Computed values

gaseous SiFClBrI (name: bromochlorofluoroiodosilane) was studied in CCSD(T)//ωB97X-D3(BJ), where its first vertical ionization energy equals 10.26 eV and its IP_ad equals 10.01 eV.
adsorbed Ru(C2H5)(CO)2 on Ru(10-11) was studied in rev-vdW-DF2 (remark: some starts fell apart, so it may be short-lived), where its q_Bader(ads) equals -0.79 e, its work function shift on adsorption at 1 adsorbate per 0.93 nm² equals -0.46 eV and its harmonic ν_max of the adsorbate equals 3091 cm^-1.